First-principles data

Ca8Sn15SiO40 (Cm) by HSE06 => calculated band gap with SOC 3.20 eV, mass per unit volume 5.14 g/cm^3, energy above the lowest-energy combination of other phases 116 meV/atom
CdZn15Ge16As8P24 (P1) by r2SCANh => heat of formation -0.28 eV/atom
ZnBeSi2N4 (I-4) by HSE06 with spin-orbit coupling where it matters, at 300 K => density of states effective mass for electrons m_de with the HSE06 hybrid functional 0.44 m_e
Zr6CN3 (R3) by r2SCAN => mass per unit volume 6.79 g/cm^3, energy above the lowest-energy combination of other phases 86 meV/atom, energy of cohesion 6.97 eV/atom, DOS(E_F) 0.61 per eV per atom